Compound & Space group & Case & Functional & Result \\
\hline
GaAlS$_{3}$ & Cc & -0.75% (001) biaxial strain & r²SCAN & longest distance from Al to its first shell of neighbours 2.301 Å; strain normal to the (001) plane 0.268 % \\
TiIrSi2 & Pmmm & - & GGA-PBE & density of states within about 0.2 eV of the Fermi level 0.532 states/eV per atom; mean Fermi velocity 4.380 10⁵ m/s \\